Calculated properties

According to r²SCAN, a Ga atom (bonded to 4 O; 3.71 Å from the defect) at an O vacancy holding one H (charge +1; as H on metal; the missing O was bonded to 1 In, 1 Ga and 1 Zn; nearest metals Zn at 1.9 Å, Ga at 2.0 Å, In at 2.2 Å, Ga at 2.6 Å and Ga at 2.9 Å) in non-crystalline InGaZnO₄ (remark: not checked against measurements; a learned potential made the glass; without the cell's charged background, about 0.2 eV higher per unit of positive charge; with the core hole its sign may differ) has an initial-state Ga 1s core-level binding energy shift relative to the Ga average in the defect-free film of -0.13 eV and an initial-state chemical shift of the Ga 1s XPS binding energy from the same atom's defect-free value of 0.01 eV.